Task: estimate the DFT (r2SCAN) result for PdGaAl (space group I4mm).
Answer: density of states N(E) averaged over approximately E_F ± 0.2 eV 0.223 states/eV per atom and ⟨v_F⟩ 10.63 10⁵ m/s